Compound  Symmetry  System  Functional  Remark  Result
PtPbAsO6  P312  neutral H interstitial defect, 27-atom cell  mTASK  -  N(E) within ~0.4 eV of EF 0.243 states/eV per atom
Ta2MoPd  P4/mmm  W substituting for Mo, 1 in 8  HISS  -  N(E) within ~0.4 eV of EF 0.618 states/eV per atom
Fe6BSi2  P31m  -  mBEEF  -  N(E) within ~0.4 eV of EF 0.466 states/eV per atom; spin polarization P close to the Fermi level -52.93 %; max. atomic spin moment ms 2.371 Bohr magnetons
Fe7PtNi6  P4/mmm  Co on the Fe site (site 1 of 4), 14.3% Co  HSE06  doubtful: it relaxed to a cell whose proportions differ from the given one's by over 8%  N(E) within ~0.4 eV of EF 0.340 states/eV per atom; spin polarization P close to the Fermi level -32.56 %; net spin magnetisation per cell 27.01 Bohr magnetons; max. atomic spin moment ms 3.447 Bohr magnetons
Sr3Cu2Fe2As4  P-3m1  neutral Sr monovacancy (next to 6 As, 3 Cu and 3 Fe), 33-atom cell  PBEsol  -  N(E) within ~0.4 eV of EF 0.561 states/eV per atom; spin polarization P close to the Fermi level -36.12 %; net spin magnetisation per cell 11.9 Bohr magnetons; max. atomic spin moment ms 2.019 Bohr magnetons
AlNbCN  P3m1  neutral Nb interstitial, 36-atom cell  PBEsol  -  N(E) within ~0.4 eV of EF 0.270 states/eV per atom
HfNi2Si2  I4/mmm  Pb substituting for Hf, 1 in 5  PBEsol  -  N(E) within ~0.4 eV of EF 0.532 states/eV per atom
PdCuAl2  P4/mmm  Co substituting for Cu, 1 in 8  GAM  -  N(E) within ~0.4 eV of EF 0.266 states/eV per atom